According to PBE, Pb$_\text{Ga}$ in zinc blende gallium(III) nitride (F$\bar{4}$3m) (1 out of 27) has a substitutional energy of 4.26 eV.